Simulation summary

Within r2SCAN+D3(BJ), Sn$_{Fe}$ (site 1 of 2) in Cl3 Fe1 (P1, No. 1) (substituted fraction x = 1/8) is found to have a net spin moment of the cell of 4 μB and a largest spin moment on one atom of 3.844 μB. Within r2SCAN meta-GGA, v$_{Sb}^{0}$ in C2 Sb1 Sc3 (P6$_{3}$/mmc, No. 194) (36-atom simulation cell, with respect to the elemental phases) is found to have a formation energy of 1.07 eV.